Calculated properties

GGA-PBE gives Ca4SbNbS8 (space group C2/m) a mean distance from the Ca site to its 9 nearest neighbours of 3.279 Å.